With SevenNet-0 (machine-learned potential), we obtain for the point defect Zn(Ni) (site 3 of 4) in CaY3Ni8 (Cm, #8) (1 of 24 replaced) a substitution energy of 0.15 eV.
Calculations on the (110) surface of Co3Ni2Si5 (P4/mmm) (7.9 Å film) with mBEEF yield a work function of 4.94 eV.
Calculations on vanadium replacing Nb in high-temperature tetragonal NbPO5 (1 of 4 replaced) with HSE (remark: doubtful: it includes the strain energy of another functional's geometry) yield a substitution energy of 2.30 eV.
Calculations on Hf7ZrSi2C4 (Cm) with r²SCAN yield a density of 11.04 g/cm³, a mean distance to the nearest neighbour of 2.334 Å, a lattice constant a of 11.12 Å, a lattice constant b of 3.381 Å, a β of the conventional cell of 90.02 ° and a mean distance from Zr to its 2 nearest neighbours of 2.295 Å.
Calculations on Yb3Co (Pnma, #62) with TM (remark: 4f levels left out) yield a calculated band gap of 0.00 eV.
Calculations on the point defect Zn(Al) in Zr3CuAl3Si2 (P31m, #157) (1 of 9 replaced) with r²SCAN yield a lattice constant a of 6.725 Å, a lattice constant c of 3.797 Å, a mean distance from the doped site to its 12 nearest neighbours of 2.838 Å and a change in volume per atom of -0.146 %.
Calculations on Pd2Au5Hg2 (C2/m, #12) with r²SCAN yield a mean distance from Hg to its 12 nearest neighbours of 2.946 Å.
Calculations on the point defect Pb(Al) in AlB2As3 (I-4m2, #119) (1 of 9 replaced) with MACE-MPA-0+D3(BJ) (machine-learned potential) yield a substitution energy of 1.44 eV.
Calculations on Mn substituting for Cu in Ti3Cu2O (P4132) (1 in 8) with HSE (remark: doubtful: it includes the strain energy of another functional's geometry) yield a substitution energy of -0.92 eV.
Calculations on the point defect Te(S) (site 3 of 5) in MgZn7S5Se3 (Cm, #8) (1 of 10 replaced) with vdW-DF-cx (remark: doubtful: it includes the strain energy of another functional's geometry) yield a substitution energy of 1.26 eV.
With r²SCAN, we obtain for the (110) surface of Ta2Ir2AlSb (I-42d) (4.3 Å film) a surface energy of 2.22 J/m2.
Calculations on the (100) surface plane of La3Cu (Imm2, #44) (film thickness 5.4 Å) with r²SCAN yield a surface energy of 0.91 J/m2.
Calculations on the point defect Cl(F) (site 2 of 6) in BaRh2F12 (P-1, #2) (1 of 24 replaced) with r²SCAN yield a net spin moment of the cell of 8 μB and a largest spin moment on one atom of 1.058 μB.
Calculations on the (001) surface plane of Ca3InN3 (Cmcm, #63) (film thickness 7.5 Å) with HSE yield a calculated smallest direct gap of 1.156 eV.
Calculations on the point defect V(K)^{×} in KPbIrH6 (P3m1, #156) (72-atom supercell, referenced to the pure elements) with LAK (remark: doubtful: it includes the strain energy of another functional's geometry) yield a formation energy of 3.17 eV.
With r2SCAN+SOC, we obtain for the point defect Cd(Zn) in Sc4Pd2NiZn (R-3m, #166) (1 of 4 replaced) a density of states within about 0.4 eV of the Fermi level of 0.670 states/eV per atom.
Calculations on Cr substituting for Co in Ta2Co (I4/mcm) (1 in 8) with GGA-PBEsol yield a density of states within about 0.4 eV of the Fermi level of 1.018 states/eV per atom.
Calculations on the point defect In(Si) in orthorhombic BeSiN2 (Pna2_1, #33) (1 of 8 replaced) with r²SCAN yield a net spin moment of the cell of 1 μB and a largest spin moment on one atom of 0.232 μB.
Calculations on Ti2V3Cu (R-3m) with PBEsol+DMFT yield a largest lasting moment of a d shell in the paramagnet of 0.239 μB, a largest instantaneous moment of a d shell of 1.930 μB and a mass enhancement of the quasiparticles of 1.287.
With SCAN+rVV10, we obtain for Ag2HgSiSe2Te2 (C2) a calculated widest gap near the Fermi level of 0.287 eV and a calculated gap between filled and empty levels of 0.287 eV.
With GGA-PBEsol, we obtain for the point defect V(Cs)^{×} in CsCl2 (P-1, #2) (supercell size: 30 atoms) a net spin moment of the cell of 1 μB and a largest spin moment on one atom of 0.265 μB.
Calculations on the (110) surface plane of Mg2YAg (F-43m, #216) (film thickness 9.9 Å) with GGA-PBEsol yield a surface energy of 0.97 J/m2.
With B3LYP, we obtain for the point defect V(Sn)^{×} in Tl2MnSnTe4 (I-42m, #121) (supercell size: 32 atoms) (remark: not the ground state) a net spin moment of the cell of 16 μB and a largest spin moment on one atom of 4.402 μB.
With GGA-PBEsol, we obtain for the (100) surface plane of Zr2TiGa2 (P4/mbm, #127) (film thickness 10.5 Å) a work function of 3.79 eV.